First-principles data

| formula | space group | system | method | remark | result |
|---|---|---|---|---|---|
| orthorhombic Au3Mo | Pmmn, #59 | - | EAM (force field) | without LO-TO splitting | ω_max(Γ) 140 cm-1 |
| tetragonal Sn5AuSc | P4/mmm, #123 | - | r²SCAN | - | volume 25.2 Å³/atom |
| orthorhombic CuTe5 | Cmmm, #65 | - | r²SCAN | - | DOS near EF (about ±0.2 eV) 0.347 states/eV per atom |
| Na5H4F | R-3m | -0.5% biaxial strain in the (0001) plane | r²SCAN | - | conduction-band effective mass 0.51 m_0 |